Simulation summary

amorphous 1:1:2 indium-gallium-zinc oxide, O atom (bonded to 2 In and 1 Zn; 2.76 Å from the defect) at interstitial H (charge -1; as a hydroxyl; nearest metals Zn at 2.5 Å, Zn at 2.5 Å, Zn at 2.7 Å, Ga at 2.8 Å and In at 3.1 Å) by LAK on r²SCAN geometries (remark: such values missed their lab check; a learned potential made the glass; it may ionize in a larger cell; metals trap two of the electrons, and in HSE06 such forms are almost never as stable as charge +1; includes a lasting rearrangement of the glass) -> C_Q (e²qQ/h) of ¹⁷O 3.85 MHz
InAl3P4 (space group P-43m), palladium at the indium position, ordered phase of the alloy by r²SCAN with HSE06 band edges (remark: a charge may not be stable) -> highest stable defect charge state 2 e
polar Pca2₁ phase of ZrO2 with 6.25 cat.% Y and 6.25 cat.% V, stress-free, one Zr28Y2V2O64 SQS, monodomain, 1 = long axis, 3 = polarization direction with fluorite as the nonpolar reference by PBEsol (remark: not checked against measurements; uncertain, as one strain is very soft; functionals disagree widely) -> piezo coefficient d33 -0.6 pm/V
alpha-aluminum oxide, carbon at the oxygen position next to yttrium at the aluminum position, charge 0, spin 1, about C1 symmetry, nucleus: Al with 5 O at 1.84 to 2.02 Å and 1 C at 2.10 Å, 2.1 Å from the atom with the most spin by HSE06 (remark: the isotropic part lacks core polarization) -> a_iso(²⁷Al) 30.8 MHz, ²⁷Al dipolar hyperfine coupling b (A_∥ = a_iso + 2b) 5.64 MHz
amorphous 1:4:1 indium-gallium-zinc oxide, O atom (neighbours Ga at 1.90 Å (which has 4 O), Zn at 1.92 Å (4 O), Ga at 1.95 Å (5 O), Zn at 2.40 Å (4 O); 2.44 Å from the defect) at interstitial H (charge -1; as H on metal; nearest metals Ga at 1.7 Å, Zn at 1.9 Å, Zn at 2.6 Å, Ga at 3.1 Å and Ga at 3.3 Å) by LAK on r²SCAN geometries (remark: such values missed their lab check; a learned potential made the glass; usually not the lowest form at this charge) -> C_Q (e²qQ/h) of ¹⁷O 4.30 MHz, asymmetry parameter η of the electric field gradient tensor 0.51
monoclinic HfO2 (space group P21/c), Lu on Hf's site next to Nb on Hf's site, charge +1, spin 1/2, about C1 symmetry, nucleus: O with 3 Hf at 2.03 to 2.16 Å, 2.74 Å from the atom with the most spin by HSE06 -> ¹⁷O Fermi contact term -10.3 MHz, anisotropic part b of the ¹⁷O hyperfine interaction (A∥ = a_iso + 2b) -10.7 MHz, electric quadrupole interaction constant eQV_zz/h of O-17 -1.34 MHz, η_Q 0.76, site spin magnetisation (Voronoi-cell integration) 0.061 electrons, local s-channel spin population (PAW-sphere projection) 0.002 electrons
the product complex of the gas-phase abstraction WOCl4 + GeH3 → WOCl3 + GeH3Cl, doublet by ωB97M-V//ωB97X-D3(BJ) (remark: not checked against measurements; strong spin-orbit coupling is left out) -> H − H(separated reactants) at 298 K -187.9 kJ/mol
hafnon (hafnium orthosilicate), manganese at the silicon position by r2SCAN -> Q_Bader(Mn), q = +2 2.05 e, Q_Bader(Mn), q = +1 2.01 e, Q_Bader(Mn), q = 0 1.90 e, Q_Bader(Mn), q = -1 1.74 e, Q_Bader(Mn), q = -2 1.46 e
α-cristobalite SiO2(101) with 4.9 single silanols per nm², band of the O-H stretch of weakly hydrogen-bonded OH bonded to Si (the higher in wavenumber of 2 such; 2 modes per cell) at the reacting site before the step O-H* + Hf(NEt2)4 → O-Hf(NEt2)3* + HNEt2, 1.6 nm² cell by PBEsol (remark: such values missed their lab check in r2SCAN+rVV10) -> harmonic vibrational frequency (intensity-weighted average) 3588 cm^-1
amorphous Ga-Zn-O with Ga:Zn = 1:2, Zn atom (bonded to 4 O; 3.29 Å from the defect) at interstitial H (charge -1; as a hydroxyl; nearest metals Zn at 2.4 Å, Zn at 2.4 Å, Ga at 2.5 Å, Zn at 2.9 Å and Zn at 3.1 Å) by LAK on r²SCAN geometries (remark: such values missed their lab check; a learned potential made the glass; metals trap two of the electrons, and in HSE06 such forms are almost never as stable as charge +1; includes a lasting rearrangement of the glass) -> nuclear quadrupole coupling constant C_Q of ⁶⁷Zn 18.9 MHz
reaction Ru(cod)(CO)3* → Ru(cod)(CO)2* + CO* on Ru(0001) precovered with 7.5 CO per nm², 1.59 nm² cell, cod: 1,5-cyclooctadiene by RPBE//rev-vdW-DF2 (remark: the top lies below the separated reactants or products) -> TS energy vs. gas-phase reactant 0.71 eV
β-silicon nitride, carbon at the nitrogen position next to a nitrogen monovacancy, N sites: CN = 3 to Si, d_avg = 1.73 Å, and CN = 3 to Si, d_avg = 1.74 Å, M = 0 μB (q = 0), 1 μB (q = -1) by HSE06 (remark: one vibration describes it poorly; such values missed their lab check) -> Huang–Rhys factor S for relaxation in charge state 0 from the geometry of charge state -1 41, 1D effective phonon energy ħΩ, charge 0, 0/-1 CCD 24 meV, Huang–Rhys factor S for relaxation in charge state -1 from the geometry of charge state 0 43, 1D effective phonon energy ħΩ, charge -1, 0/-1 CCD 33 meV, full width at half maximum of the emission band at 0 K for hole capture at charge -1 0.46 eV
fluorinated (111) surface of cubic bixbyite In2O3 with 3.4 bridging F atoms per nm², surface In atom (bonded to 4 O, and to 2 F of the adsorbate; 1.1 Å below the adsorbate-free surface's top heavy atom; one of 2 alike) beside reacted MoF6 (split into F5MoO (with O from the slab, on In) and F (on In)), 0.56 nm⁻² coverage by PBEsol ΔSCF on r²SCAN+rVV10 geometries (remark: its lab check passed, but had no case like this; other products may be lower) -> In 3d5/2 binding energy shift relative to the substrate peak 0.38 eV
(2×1) reconstruction of clean Si(001), band of the Si-H stretch of SiH2 bonded to Cl and Ge (2 modes per cell) at the reacting site after the step SiH3Cl(g) → SiH2Cl* + H* (at the two atoms of one dimer (bare Si and bare Ge)), A_cell = 2.4 nm² by PBEsol (remark: the product may have lower forms) -> mean bond length ⟨r⟩ of the stretching bonds 1.496 angstrom
PtF3/PtSi(011) (b < a < c setting, Si-terminated) with 12.7 Pt/nm² preadsorbed, lateral cell area: 1.58 nm² by RPBE//rev-vdW-DF2 (remark: the same calculation in rev-vdW-DF2 missed its lab check on clean surfaces; the surface itself rearranges; a bond is so stretched that an adsorbate may be little more than its pieces; the layer rearranges into a lower form than its reference; an adsorbed state may be short-lived; the layer has a lower arrangement that the search missed; the layer is metastable) -> chemisorption or physisorption energy (negative if bound) -2.79 eV
product complex for the gas-phase ligand-exchange reaction HfCl4 + In(CH3)3 → Hf(CH3)Cl3 + In(CH3)2Cl, multiplicity: singlet by ωB97X-D3(BJ) -> separation of the indium and chlorine atoms between which the reaction forms a bond 2.56 angstrom, In-Cl Mayer bond order (bond formed by the reaction) 0.46
substitutional fluorine impurity (F_O) in an amorphous oxide of In and Ga in the atomic ratio 2:1, former O site (4 × In, originally 2.12, 2.15, 2.24, 2.26 Å), E_F at CB edge, vs. 1/2 F2 and 1/2 O2 by HSE06 (relaxed in HSE06) (remark: a learned potential made the glass; not checked against measurements; one site in one model; it settled at another place or with other bonds; includes a lasting rearrangement of the glass) -> charged-state formation energy (q = +1) -1.64 eV
hydrogen-terminated Si(001)-2×1 surface, in-plane strain −3.0% (positive = tensile), neutral Te atom on Si's site, lateral cell area of 2.22 nm² by RPBE//r²SCAN+rVV10 (remark: r2SCAN+rVV10 missed its lab check) -> layer-9-to-top-layer segregation energy, negative values favour segregation -0.74 eV, segregation energy from the ninth to the second atomic layer, negative if favourable -0.22 eV, segregation energy from the ninth to the third atomic layer (between the dimer rows), negative if favourable 0.10 eV, ΔE_seg (L9 → L4, trough site between dimer rows), <0 favourable -0.03 eV, layer-9-to-layer-4 segregation energy, beneath-dimer-row position, negative values favour segregation 0.20 eV, segregation energy from the ninth to the sixth atomic layer, negative if favourable 0.02 eV
Si–Si bond rupture in aqueous medium with NH2O⁻ as the etching species (silicon represented by the cluster SiH(SiH3)F–SiH3), 3 extra explicit H2O, [etchant] = 1 M, associative pathway by r²SCAN-D4/SMD//B3LYP-D4 (remark: this method missed its lab check; no saddle was found, so a constrained structure stands in for it) -> relative Gibbs energy of TS1 (Si-O formation, 25 °C, separated reactants taken as zero) 28.1 kJ/mol, free energy of the Si–Si cleavage transition state TS2 at 25 °C relative to the reactants at infinite separation 21.0 kJ/mol
gaseous TaCl5(thf), name: pentachloro(tetrahydrofuran)tantalum by binary-encounter-Bethe (BEB) theory on G0W0 levels//ωB97X-D3(BJ) (remark: not checked against measurements) -> rate coefficient for ionization by electron impact (Maxwell–Boltzmann distribution, k_BT_e = 2 eV) 6.6e-16 m³/s, rate coefficient for ionization by electron impact (Maxwell–Boltzmann distribution, k_BT_e = 3 eV) 6.3e-15 m³/s, rate coefficient for ionization by electron impact (Maxwell–Boltzmann distribution, k_BT_e = 5 eV) 4.4e-14 m³/s, rate coefficient for ionization by electron impact (Maxwell–Boltzmann distribution, k_BT_e = 10 eV) 2.4e-13 m³/s
the reaction Mo(NH3)P(PF3)2* → MoP(PF3)2* + NH3* on Mo/N-terminated β-Mo2N(001) by harmonic transition-state theory on RPBE//rev-vdW-DF2 -> log10 of the rate constant of the forward reaction in s⁻¹ at 200 °C 1.4, log10 of the rate constant of the forward reaction in s⁻¹ at 300 °C 3.5, log10 of the rate constant of the forward reaction in s⁻¹ at 400 °C 4.9
(-111) surface of β-ZrF4, reaction ZrH* + 3 F* → Zr vacancy + ZrHF3(g) at a top Zr atom (originally bonded to 6 F), A = 1.80 nm² per surface cell by r²SCAN+rVV10 (remark: not checked against measurements) -> desorption energy (E_des) of the etch product 2.61 eV
SiO2 on the polar faces of GaN, O atom (bonded to 3 Ga at 1.91 to 1.95 Å; 0.3 Å from the defect's centre; 1.4 Å into the GaN from the interface at the Ga face (0001) of GaN) at an N vacancy (charge -1; 1.3 Å into the GaN from the interface at the Ga face (0001) of GaN) in a stack by r²SCAN ΔSCF on HSE06 geometries (remark: atoms' shifts narrowly missed their lab check; one small model of the interface; atoms move off their sites; includes this model's interface dipole) -> O 1s BE shift (reference: mean peak position inside the amorphous SiO2, defect absent) -1.10 eV
isolated Cr adatom on O-terminated TiN(111) (a full O monolayer in place of the next N layer) by rev-vdW-DF2 (remark: the same calculation in r2SCAN+rVV10 missed its lab check on barriers; an idealized termination) -> ΔE_hop, easy direction 0.258 eV